First-principles data

At the r2SCAN+rVV10 level, NbPtS6Sn [No. 156] shows a volume of 20.5 Å³/atom.
At the r2SCAN level, V2MnRu3 [P4/mmm] (remark: not the ground state) shows a density of states within about 0.2 eV of the Fermi level of 0.537 states/eV per atom, a spin polarisation near the Fermi level of 47.57 % and a largest spin moment on one atom of 3.845 μB.
At the PBEsol level, AgRu3Ti8 [No. 123] shows an energy of formation of -0.40 eV/atom.
At the evGW0@PBEsol level, AgCs3K2Sb2 [No. 166] ((10-10) in-plane biaxial strain of -3.6%) shows a theoretical smallest direct gap of 2.382 eV.
According to TASK, CsN2Sb [No. 227] (remark: doubtful) has a hole mass (harmonic mean over directions) of 1.500 m_e.
According to MACE-MPA-0 (machine-learned potential), CaKO6Ta2 [No. 225] has a longitudinal speed of sound in a polycrystal of 6.609 km/s, a transverse speed of sound in a polycrystal of 3.588 km/s and an elastic Debye temperature of 506.5 K.
At the r2SCAN level, Ba2CoAl [R3m] (remark: without LO-TO splitting) shows a top optical phonon of 275 cm-1.
According to HSE06, TiNb3Co2Si4 [C2] has a volume of 13.8 Å³/atom.
At the r2SCAN+rVV10 level, AlCo2Mn [No. 221] (remark: doubtful: the average over energy may be far from the value at the Fermi level itself, and can even change the other way) shows a density of states within about 0.4 eV of the Fermi level of 0.804 states/eV per atom.
According to PET-MAD-S 1.6 (machine-learned potential), HfZrTi2Pd4Cu4Ga4 [I-42m] (at 7.5 GPa) has a volume of 14.2 Å³/atom.
At the r2SCAN0 level, IrO6Sc3 [No. 148] shows a theoretical smallest direct gap of 4.946 eV.
At the LDA level, AgSbSn [No. 166] shows an energy of formation of 0.06 eV/atom.